First-principles data

Crystal; System; Method; Remark; Result
Si(100)-(2×1), with one H on each dimer atom; "O atom (in O2S; bonded to S) of reacted SO2 (inserted into a surface Si-Si bond), coverage 0.85 per nm²"; HSE06 ΔSCF on r2SCAN+rVV10 geometries; "its lab check passed, but had no case like this; other products may be lower"; binding energy Eb of the oxygen 1s level with respect to the vacuum level of the surface without adsorbates (calibrated to one measured line) 535.12 eV
amorphous SiO₂ after drying, with 1.4 free OH/nm² and exposed, strained Si centers; "surface O atom (bonded to Si, and to Si of the adsorbate; 0.1 Å below the adsorbate-free surface's top heavy atom) beside the adsorbed product of the step O-H* + SiMe3(NMe2) → O-SiMe3* + HNMe2, θ = 0.69 nm⁻²"; r2SCAN ΔSCF on r2SCAN+rVV10 geometries; "its lab check passed, but had no case like this; one small patch, and a learned potential made the glass; the surface is metastable, as it has a lower form; the product may have lower forms"; "binding energy Eb of the oxygen 1s level with respect to the vacuum level of the surface without adsorbates (calibrated to one measured line) 537.38 eV; O 1s chemical shift referenced to the substrate's own O 1s line -0.78 eV; initial-state contribution to the O 1s core-level shift relative to the substrate peak -0.76 eV; final-state term of ΔEB(O 1s) relative to the substrate peak -0.02 eV"
pristine Ir(111); O atom (bonded to C and Si, and to Ir of the surface) of intact adsorbed SiMe3(OMe), θ = 0.98 nm⁻²; RPBE ΔSCF on r2SCAN+rVV10 geometries; its lab check passed, but had no case like this; O 1s core-electron binding energy (CEBE) from EF on a scale anchored to one measured line 531.87 eV
hydroxylated (0001) surface of hexagonal La₂O₃ with 10.0 OH groups per nm²; "surface O atom (bonded to 2 H and 2 La; donating an H bond to O, donating an H bond to S; 0.1 Å above the adsorbate-free surface's top heavy atom) beside reacted EtSH (split into C2H5S (on La) and H (on O)), θ = 0.83 nm⁻²"; HSE06 ΔSCF on r2SCAN+rVV10 geometries; "its lab check passed, but had no case like this; one of several forms of this termination; the surface is metastable, as it has a lower form; other products may be lower; a little less sure, as it converged slowly"; binding energy Eb of the oxygen 1s level with respect to the vacuum level of the surface without adsorbates (calibrated to one measured line) 535.97 eV
bare monoclinic ZrO2(-111); "O atom (in CHO2; bonded to C, and to Zr of the surface; one of 2 alike) of reacted HCOOH (split into CHO2 (on Zr) and H (on O)), coverage 0.75 per nm²"; r2SCAN ΔSCF on r2SCAN+rVV10 geometries; "its lab check passed, but had no case like this; other products may be lower"; "binding energy Eb of the oxygen 1s level with respect to the vacuum level of the surface without adsorbates (calibrated to one measured line) 537.44 eV; O 1s chemical shift referenced to the substrate's own O 1s line 2.29 eV; initial-state contribution to the O 1s core-level shift relative to the substrate peak 0.98 eV; final-state term of ΔEB(O 1s) relative to the substrate peak 1.31 eV"
amorphous HfO₂ surface at a coverage of 6.7 OH per nm²; "surface O atom (bonded to H and Hf, and to Si of the adsorbate; 2.0 Å below the adsorbate-free surface's top heavy atom; one of 2 alike) beside intact adsorbed SiF4, θ = 0.84 nm⁻²"; r2SCAN ΔSCF on r2SCAN+rVV10 geometries; "its lab check passed, but had no case like this; one small patch, and a learned potential made the glass"; "binding energy Eb of the oxygen 1s level with respect to the vacuum level of the surface without adsorbates (calibrated to one measured line) 536.86 eV; O 1s chemical shift referenced to the substrate's own O 1s line 2.51 eV; initial-state contribution to the O 1s core-level shift relative to the substrate peak 1.00 eV; final-state term of ΔEB(O 1s) relative to the substrate peak 1.51 eV"
Ru(0001), with a quarter layer of O in hcp hollows (2×2); "surface O atom (bonded to Ru, and to 2 Si of the adsorbate; 1.1 Å above the adsorbate-free surface's top heavy atom) beside reacted Si2H6 (split into 2 × SiH2 (on O and Ru) and 2 × H (on Ru)), coverage 0.99 per nm²"; r2SCAN ΔSCF on r2SCAN+rVV10 geometries; "its lab check passed, but had no case like this; other products may be lower"; O 1s core-electron binding energy (CEBE) from EF on a scale anchored to one measured line 531.13 eV
clean anatase TiO₂(101) surface; "surface O atom (bonded to 2 Ti, and to Hf of the adsorbate; level with the adsorbate-free surface's top heavy atom; one of 2 alike) beside the adsorbed product of the step HfCl4 → HfCl3* + Cl*, θ = 0.86 nm⁻²"; PBEsol ΔSCF on r2SCAN+rVV10 geometries; "its lab check passed, but had no case like this; the product may have lower forms"; "binding energy Eb of the oxygen 1s level with respect to the vacuum level of the surface without adsorbates (calibrated to one measured line) 535.88 eV; O 1s chemical shift referenced to the substrate's own O 1s line 0.21 eV"
a-Al₂O₃ between two TiN(001) contacts; "O atom (bonded to 4 Al at 1.89 to 2.03 Å; 3.9 Å into the amorphous Al2O3 from the electrode's outer plane) in a stack"; r2SCAN ΔSCF; "atoms' shifts narrowly missed their lab check; one small model of the interface; the stack has a lower, rebuilt form; the oxide's binding energies are probably too high"; BE(O 1s) from the Fermi level after calibration against a single measured line 532.87 eV
orthorhombic Hf₀.₅Zr₀.₅O₂ MIM structure with W(001) electrodes; "O atom (bonded to 1 Zr at 1.90 Å and 1 W at 1.91 Å with an angle of 142°; 1.7 Å into the orthorhombic Hf0.5Zr0.5O2 from the electrode's outer plane that the polarization points away from) in a stack"; LAK ΔSCF on r2SCAN geometries; "atoms' shifts narrowly missed their lab check; one small model of the interface; the oxide's binding energies are probably too high"; BE(O 1s) from the Fermi level after calibration against a single measured line 530.81 eV
(111) surface of TiN with a full oxygen overlayer where the next nitrogen layer would lie and hydrogen on every third oxygen atom; "surface O atom (bonded to 3 Ti; accepting an H bond from N; 0.1 Å below the adsorbate-free surface's top heavy atom) beside intact adsorbed NMe3, θ = 1.08 nm⁻²"; r2SCAN ΔSCF on r2SCAN+rVV10 geometries; "its lab check passed, but had no case like this; an idealized termination; the hole is probably overscreened in this small cell"; O 1s core-electron binding energy (CEBE) from EF on a scale anchored to one measured line 530.72 eV
TiN(001)/m-ZrO₂(010)/TiN(001) stack; "O atom (bonded to 2 Zr at 1.96 to 2.24 Å and 1 Ti at 1.98 Å; 2.0 Å into the monoclinic ZrO2(010) from the electrode's outer plane) in a stack"; PBEsol ΔSCF on r2SCAN geometries; "atoms' shifts narrowly missed their lab check; one small model of the interface; the stack has a lower, rebuilt form; the stack's own moments are left out; the oxide's binding energies are probably too high"; BE(O 1s) from the Fermi level after calibration against a single measured line 530.49 eV
α-Al₂O₃ (0001) (hydroxylated, bridging OH: 15.3 nm⁻²); "O atom (in a molecule with no bond to the surface; bonded to H and C; donating an H bond to O) of intact adsorbed HCOOH, θ = 0.73 nm⁻²"; PBEsol ΔSCF on r2SCAN+rVV10 geometries; -; "binding energy Eb of the oxygen 1s level with respect to the vacuum level of the surface without adsorbates (calibrated to one measured line) 537.78 eV; O 1s chemical shift referenced to the substrate's own O 1s line 3.44 eV"
amorphous InGaZnO4 with 6.9 OH per nm²; "O atom (in C5HF6O2; bonded to C, and to Ga of the surface; one of 2 alike) of reacted hexafluoroacetylacetone (enol) (split into C5HF6O2 (on Ga) and H (on O)), coverage 0.86 per nm²"; HSE06 ΔSCF on r2SCAN+rVV10 geometries; "its lab check passed, but had no case like this; one small patch, and a learned potential made the glass; the surface is metastable, as it has a lower form; other products may be lower"; "binding energy Eb of the oxygen 1s level with respect to the vacuum level of the surface without adsorbates (calibrated to one measured line) 537.22 eV; O 1s chemical shift referenced to the substrate's own O 1s line 2.68 eV"
Mo(110)/amorphous Al₂O₃/Mo(110) stack; "O atom (bonded to 2 Al at 1.75 to 1.81 Å and 2 Mo at 2.26 to 2.46 Å; 1.9 Å into the amorphous Al2O3 from the electrode's outer plane) in a stack"; r2SCAN ΔSCF; "atoms' shifts narrowly missed their lab check; one small model of the interface; the stack has a lower, rebuilt form; the oxide's binding energies are probably too high"; BE(O 1s) from the Fermi level after calibration against a single measured line 531.33 eV
pristine Co(0001); O atom (bonded to 3 Co of the surface) of the adsorbed product of the step MoO2Cl2 → MoOCl2* + O*, θ = 1.19 nm⁻²; r2SCAN ΔSCF on r2SCAN+rVV10 geometries; "its lab check passed, but had no case like this; the product may have lower forms"; O 1s core-electron binding energy (CEBE) from EF on a scale anchored to one measured line 529.19 eV
metal-insulator-metal stack of monoclinic (010) HfO₂ with (001) TiN electrodes and an additional oxygen dose of 7.5 × 10¹⁴ atoms/cm²; "O atom (bonded to 4 Hf at 2.13 to 2.37 Å; 2.0 Å from the defect's centre; 4.5 Å into the monoclinic HfO2(010) from the electrode's outer plane) at an O vacancy (4.4 Å into the monoclinic HfO2(010) from the electrode's outer plane) in a stack"; PBEsol ΔSCF on r2SCAN geometries; "atoms' shifts narrowly missed their lab check; one small model of the interface; the oxide's binding energies are probably too high"; BE(O 1s) from the Fermi level after calibration against a single measured line 531.46 eV
amorphous Al2O3 between W(110) electrodes; "O atom (bonded to 4 Al at 1.87 to 2.05 Å; 3.7 Å into the amorphous Al2O3 from the electrode's outer plane) in a stack"; r2SCAN ΔSCF; "atoms' shifts narrowly missed their lab check; one small model of the interface; the stack has a lower, rebuilt form; the oxide's binding energies are probably too high"; BE(O 1s) from the Fermi level after calibration against a single measured line 532.18 eV
pristine NiAl(110); O atom (bonded to N, and to Al of the surface) of intact adsorbed Co(CO)3(NO), θ = 1.08 nm⁻²; PBEsol ΔSCF on r2SCAN+rVV10 geometries; its lab check passed, but had no case like this; O 1s core-electron binding energy (CEBE) from EF on a scale anchored to one measured line 530.54 eV
gaseous dicobalt octacarbonyl (Co2(CO)8); "O atom (bonded to C; O-C 1.14 Å; one of 6 alike), isolated molecule"; RPBE ΔSCF on r2SCAN+rVV10 geometries; -; "EB(O 1s) (E_vac = 0, calibrated to one experimental line) 539.91 eV; O 1s CLS relative to O coordinated to 2 H in an isolated H₂O molecule 0.01 eV"
pristine Rh(111); "O atom (bonded to O, and to Rh of the surface; one of 2 alike) of intact adsorbed O3, θ = 1.01 nm⁻²"; r2SCAN ΔSCF on r2SCAN+rVV10 geometries; at best metastable, as a reacted form is lower; O 1s core-electron binding energy (CEBE) from EF on a scale anchored to one measured line 530.44 eV
bare W(110); "O atom (in CO; bonded to C) of reacted Mo(CO)6 (split into C5MoO5 (on W) and CO (on W)), coverage 0.88 per nm²"; PBEsol ΔSCF on r2SCAN+rVV10 geometries; "its lab check passed, but had no case like this; other products may be lower"; O 1s core-electron binding energy (CEBE) from EF on a scale anchored to one measured line 531.06 eV
SiO₂ on (111) silicon; mean line of the regular O atoms inside the amorphous SiO2 in a stack; PBEsol ΔSCF on HSE06 geometries; one small model of the interface; depth of the O 1s core level below the Si valence band maximum, calibrated using one measured XPS peak 532.66 eV